Computed values

Co₃Ir₂Si₁₀ (cobalt iridium silicide) in C2/m, monoclinic / PBEsol / mean density of states in a window of roughly ±0.4 eV centred on EF: 0.338 states/eV per atom
bct In / PBEsol / mean density of states in a window of roughly ±0.4 eV centred on EF: 0.465 states/eV per atom / highest phonon frequency at q = 0 for the cell used in the calculation: 97.30 1/cm
SnGe₂O₃ in P4/mmm, tetragonal / r²SCAN+rVV10 / mean density of states in a window of roughly ±0.4 eV centred on EF: 0.241 states/eV per atom
SnGeSi in Pmm2, orthorhombic, +1.5% strain along [001], no Poisson relaxation / RPBE / mean density of states in a window of roughly ±0.4 eV centred on EF: 0.096 states/eV per atom
Zr5CuSn3 in P63/mcm, -3% uniaxial strain along [11-20] / PBEsol / mean density of states in a window of roughly ±0.4 eV centred on EF: 0.747 states/eV per atom / elastic strain energy: 12.61 meV/atom / uniaxial stress σ (positive in tension): -6.462 GPa
spinel Ni₃O₄ / PBE (remark: doubtful: the average over energy may be far from the value at the Fermi level itself, and can even change the other way) / mean density of states in a window of roughly ±0.4 eV centred on EF: 0.625 states/eV per atom
CrTaN₂ (chromium tantalum nitride) in P4/mmm, tetragonal, magnetic moments reversed on every other (001) plane / TPSS / mean density of states in a window of roughly ±0.4 eV centred on EF: 0.483 states/eV per atom / maximum local spin moment: 2.375 μB
Co3Ni2Si10 in C2/m, +2% uniaxial strain along [001] / r2SCAN / mean density of states in a window of roughly ±0.4 eV centred on EF: 0.202 states/eV per atom / elastic strain energy: 4.629 meV/atom / uniaxial stress σ (positive in tension): 5.742 GPa
WTe₂ (tungsten telluride) in Pmn2₁, orthorhombic / MS2 / mean density of states in a window of roughly ±0.4 eV centred on EF: 0.249 states/eV per atom
CrTaNbC3 in Amm2, spins ferromagnetic / PBEsol (remark: doubtful) / mean density of states in a window of roughly ±0.4 eV centred on EF: 0.457 states/eV per atom / spin polarisation of the electronic states near the Fermi level: 24.05 %
TiVO4 in P-421m / PBEsol / mean density of states in a window of roughly ±0.4 eV centred on EF: 0.393 states/eV per atom / spin polarisation of the electronic states near the Fermi level: 83.79 % / maximum local spin moment: 0.918 μB
intermetallic Ag₅CuSn₂ in Pm, monoclinic, +2% strain along [010], no Poisson relaxation / PBEsol / mean density of states in a window of roughly ±0.4 eV centred on EF: 0.272 states/eV per atom / elastic strain energy: 3.246 meV/atom / uniaxial stress σ (positive in tension): 2.745 GPa